Computed values

Calculations on a sheet of Mo2Se2STe with DFT-PBE yield an energy of mixing from Mo2S3Te and Mo2Se3Te as such sheets of 6.176 meV/atom.

Calculations on an isolated sheet of Mo4Se5STe2 with DFT (LDA) yield an energy of mixing from Mo2S3Te and Mo2Se3Te as such sheets of 1.356 meV/atom.